When PbMn5Cl12 in C2/m, monoclinic is calculated with r2SCAN+U+rVV10, the formation energy from the elements is -1.56 eV per atom.